First-principles data

[HSE06] monoclinic Cd2Al6Te11 (C2): theoretical band gap = 2.40 eV